First-principles data

Crystal	Symmetry	experiment	Theory	Energy of formation [eV per atom]
Ag2O3	#43	formation enthalpy 33.9 kJ/mol (298 K)	r²SCAN+rVV10	-0.10